First-principles data

ordered Mg0.4Zn0.6Pd (Pmmm) by GGA-PBEsol -> formation energy per atom -0.63 eV atom⁻¹
AgCs2Cl (R-3m) by r²SCAN -> formation energy per atom -1.03 eV atom⁻¹
Mg3NiPt2Sn3 (I-4m2) by DFT-LDA -> formation energy per atom -0.57 eV atom⁻¹
K3VO8 (I-42m) by r²SCAN+rVV10 -> formation energy per atom -1.49 eV atom⁻¹
InCuK2P2 (Ibam) by r²SCAN -> formation energy per atom -0.39 eV atom⁻¹
Sb2S6O21 (P-1) by r²SCAN+rVV10 -> formation energy per atom -1.33 eV atom⁻¹
ZrGeSi (Cmcm) by r²SCAN -> formation energy per atom -0.63 eV atom⁻¹
NiTeO4 (P2_1/c) by r²SCAN+rVV10 -> formation energy per atom -1.19 eV atom⁻¹
WO2Cl2 (Fmm2) by r²SCAN+rVV10 -> formation energy per atom -1.81 eV atom⁻¹; vs measured: WO2Cl2 (Immm): formation enthalpy = -780.3 kJ/mol (298.15 K)
BaZrSi3O9 (P-6c2) by r²SCAN+rVV10 -> formation energy per atom -3.33 eV atom⁻¹
Pd4CsSiP2 (P4/mmm) by r²SCAN -> formation energy per atom -0.54 eV atom⁻¹
Rh7Lu (Fm-3m) by GGA-PBEsol -> formation energy per atom -0.27 eV atom⁻¹
scheelite WCaO4 by GGA-PBEsol -> formation energy per atom -2.70 eV atom⁻¹; vs measured: formation enthalpy = -1645.2 kJ/mol (single crystal, 298 K)
SrHCl (P4/nmm) by HSE -> formation energy per atom -1.69 eV atom⁻¹
Cd17Th2 (R-3m) by r²SCAN -> formation energy per atom -0.11 eV atom⁻¹
Al2InNa3F12 (C2) by r²SCAN -> formation energy per atom -3.33 eV atom⁻¹
KAsF6 (P-1) by r²SCAN+rVV10 -> formation energy per atom -2.66 eV atom⁻¹
SnCaLi2S4 (I-42m) by GGA-PBEsol -> formation energy per atom -1.21 eV atom⁻¹
ordered Hg0.5Zn0.5Se (P-4m2) by r²SCAN+rVV10 -> formation energy per atom -0.51 eV atom⁻¹
Al2Be3Na2F14 (P2_1) by r²SCAN+rVV10 -> formation energy per atom -3.58 eV atom⁻¹
PtHgO2 (C2/m) by r²SCAN+D4 -> formation energy per atom -0.40 eV atom⁻¹
PdCs2Cl6 (I4/mmm) by r²SCAN+rVV10 -> formation energy per atom -1.42 eV atom⁻¹
CdGeO3 (C2/c) by HSE -> formation energy per atom -1.51 eV atom⁻¹
Mn3SmSb3 (Cmcm) by r²SCAN -> formation energy per atom -0.43 eV atom⁻¹